DFT results

We ran r²SCAN on a neutral Mo-site vacancy in monoclinic ordered W0.5Mo0.5Te2 (space group P21/m) (24-atom host supercell, chemical potentials taken from the elemental phases) (remark: doubtful: it includes the strain energy of another functional's geometry) and found that its ΔEf is 2.2 eV.
We ran r2SCAN+SOC on tetragonal WSi2 (space group I4/mmm) and found that its near-Fermi-level density of states (DOS, window half-width ≈ 0.2 eV) is 0.070 states/eV per atom.